Simulation summary

Task: estimate the one-shot HSE06 on r2SCAN+rVV10 orbitals and geometries result for a freestanding ZrO2 membrane with (001) faces and 6 cation layers, derived from the polar oIII polymorph (Pca2_1) (polarization axis c, 1×2 in-plane supercell with 2 H⁺ bound to the negatively poled face and 2 OH⁻ to the positively poled face, 1 Ge replacing Zr per 53 Å² in the latter's outermost cation layer) (remark: the same calculation in r2SCAN+rVV10 missed its lab check).
Answer: segregation energy from the film's middle (negative if favorable) -1.046 eV per Ge